Calculated properties

r²SCAN predicts that BaVN3 in Cmcm has a maximum ρλ over the transport axes of 421 ×10⁻¹⁶ Ω m².

r²SCAN gives FeNi2RhN in P4/mmm a maximum ρλ over the transport axes of 9.56 ×10⁻¹⁶ Ω m² and a degree of spin polarization of the current of 6 %.

r²SCAN gives monoclinic Y$_{2}$Co$_{17}$C (yttrium cobalt carbide) in C2/m a maximum ρλ over the transport axes of 23.3 ×10⁻¹⁶ Ω m² and a degree of spin polarization of the current of 63 %.

r²SCAN predicts that monoclinic Ca$_{3}$Ga$_{2}$Ge$_{4}$ (calcium gallium germanide) in C2/m has a maximum ρλ over the transport axes of 491 ×10⁻¹⁶ Ω m².

r²SCAN predicts that orthorhombic ZrTaC (zirconium tantalum carbide) in Pmmn has a maximum ρλ over the transport axes of 37.1 ×10⁻¹⁶ Ω m².

r²SCAN predicts that tetragonal VMo$_{2}$Ge (vanadium molybdenum germanide) in P4$_{2}$/mmc has a maximum ρλ over the transport axes of 16.6 ×10⁻¹⁶ Ω m².

r²SCAN predicts that orthorhombic Tm-Ni-Al compound TmNiAl$_{2}$ in Cmcm has a maximum ρλ over the transport axes of 25.5 ×10⁻¹⁶ Ω m².

r2SCAN+rVV10 predicts that Sr4AuBi2 in R-3m has a maximum ρλ over the transport axes of 34.3 ×10⁻¹⁶ Ω m².

r²SCAN gives La2Pd5Ge in I4mm a maximum ρλ over the transport axes of 125 ×10⁻¹⁶ Ω m².

r2SCAN+rVV10 predicts that monoclinic La$_{6}$PTe$_{3}$S$_{2}$ in C2/m has a maximum ρλ over the transport axes of 65.5 ×10⁻¹⁶ Ω m².

r²SCAN gives tetragonal Sr$_{2}$Pd$_{5}$Cu$_{2}$Sb (strontium palladium copper antimonide) in P4/mbm a maximum ρλ over the transport axes of 45.2 ×10⁻¹⁶ Ω m².

r²SCAN gives hexagonal ordered ScTe$_{0.5}$Se$_{0.5}$ in P$\bar{6}$m2 a maximum ρλ over the transport axes of 27.1 ×10⁻¹⁶ Ω m².